First-principles data

When a neutral Se-on-Pb antisite (next to 5 S and 1 Se) in Pb2SSe (space group P4/nmm) (32-atom cell) is calculated with vdW-DF-cx, the calculated E_gap (HOMO-LUMO) is 0.000 eV.
When a Ta_Ti center (site 2 of 2) in tetragonal Ti2Fe2Rh2GaAl (space group No. 115) (1 in every 8 substituted) is calculated with DFT (LDA), the calculated E_gap (HOMO-LUMO) is 0.000 eV.